DFT results

Be₃InPSb₂ (P-6m2) by MACE-MPA-0 (machine-learned potential) => formation energy from the elements 0.1 eV per atom
NaBaGaF₆ (P312) by PBE => formation energy from the elements -3.1 eV per atom
Fe₂AuNi (P2/m) by PBE => formation energy from the elements 0.1 eV per atom
ZnCd₂Se₂Te (P3m1) by PBE => formation energy from the elements -0.6 eV per atom
AgCu3O2 (R-3m) by AM05 => formation energy from the elements -0.3 eV per atom
Mn₂SSe (P3m1) by SevenNet-0 (machine-learned potential) (remark: not the ground state) => formation energy from the elements -0.4 eV per atom
MoWS₄ (P-6m2) by PET-OMAD-S (machine-learned potential) (remark: doubtful: it includes the strain energy of another functional's geometry) => formation energy from the elements -0.9 eV per atom
Ga₂NBr (P-6m2) by r2SCAN+rVV10 => formation energy from the elements -0.3 eV per atom